DFT results

monoclinic Sc5GeS5 (C2/m), (010) face | r²SCAN (remark: on (010), C next to Sc, O to Ge and Sc) | Ea(CO2* dissociation, r2SCAN) 1.55 eV | r²SCAN barrier height Eb for dissociative chemisorption of gaseous CO2 0.49 eV | E_ads(dissociated CO2, adjacent fragments, r2SCAN) -0.05 eV | CO2 dissociation TS energy (r2SCAN) 0.49 eV
MgCdSn2As4 (I-4), Cr on Sn's site | the study of a defect (r2SCAN+rVV10, against HSE06's band edges) | defect formation energy E_f (EF at midgap, most favorable chemical potentials) 1.54 eV | mid-gap defect formation energy minimised over sites and allowed chemical potentials 1.54 eV